- low-density a-InGaZnO4 (ρ = 5.53 g/cm³), O atom (bonded to 1 In, 1 Ga and 2 Zn at 1.85 to 2.55 Å), defect-free quenched configuration #1: r2SCAN (remark: such values missed their lab check; a learned potential made the glass; the sign means little, as η is near 1) ¹⁷O quadrupole coupling constant (C_Q) 1.89 MHz, EFG tensor asymmetry 0.95